Computed values

Q: What does optB88-vdW//rev-vdW-DF2 give for Ir(EtCp)(cod) adsorbed on Ir(211) precovered with 7.7 NH per nm² (1.82 nm² cell, cod: 1,5-cyclooctadiene) (remark: the same calculation in rev-vdW-DF2 missed its lab check on clean surfaces; an adsorbed state may be short-lived)?
A: The chemisorption or physisorption energy (negative if bound) is -1.33 eV.

Q: What does r²SCAN+rVV10//rev-vdW-DF2 give for Si2H6 adsorbed on Si-terminated CoSi2(111) precovered with 9.9 Cl per nm² (cell cross-section 1.12 nm^2) (remark: the same calculation in rev-vdW-DF2 missed its lab check on clean surfaces; the surface itself rearranges; the layer has a lower arrangement that the search missed; may include a further rebuilding of the surface)?
A: The chemisorption or physisorption energy (negative if bound) is -0.27 eV and the change in adsorption energy relative to the clean surface (positive = weaker binding) is 0.07 eV.

Task: estimate the rev-vdW-DF2 result for atomic F adsorbed on Hf/N-terminated HfN(100) (remark: this method missed its lab check).
Answer: chemisorption or physisorption energy (negative if bound) -6.32 eV and E_f (vs. HF(g), H2(g)) -2.43 eV

Q: What does HSE06-D3//r²SCAN+rVV10 give for SiH2(NEt2)2 adsorbed on bare In0.5Ga0.5As(110) (coverage 0.51 per nm², intact) (remark: the same calculation in r2SCAN+rVV10 missed its lab check; the alloy is an ordered stand-in)?
A: The E_slab+ads − E_slab − E_ads,free is -1.37 eV.

Task: estimate the optB88-vdW//rev-vdW-DF2 result for MoO2F2 adsorbed on Mo(110) precovered with 3.6 C2H5 per nm² (1.12 nm² cell) (remark: the same calculation in rev-vdW-DF2 missed its lab check on clean surfaces).
Answer: chemisorption or physisorption energy (negative if bound) -4.04 eV

Task: estimate the HSE06-D3//r²SCAN+rVV10 result for AsH3 adsorbed on fluorinated rutile TiO2(110), with 5.2 terminal F and 5.2 bridging F per nm² (coverage 0.87 per nm², intact) (remark: not checked against measurements; depends on the slab's thickness; the surface is metastable, as it has a lower form).
Answer: E_slab+ads − E_slab − E_ads,free -0.29 eV

Q: What does rev-vdW-DF2 give for atomic I adsorbed on Si-terminated tetragonal WSi2(112) precovered with 4.8 CH3 per nm² (cell cross-section 1.24 nm^2) (remark: this method missed its lab check on clean surfaces; the surface itself rearranges)?
A: The chemisorption or physisorption energy (negative if bound) is -1.73 eV and the change in adsorption energy relative to the clean surface (positive = weaker binding) is 1.02 eV.

Q: What does HSE06-D3//r²SCAN+rVV10 give for C2H4 on the (101) surface of α-cristobalite SiO2 carrying 4.9 F atoms per nm² (coverage 0.61 × 10¹⁴ cm⁻², molecular state) (remark: not checked against measurements)?
A: The E_slab+ads − E_slab − E_ads,free is -0.27 eV.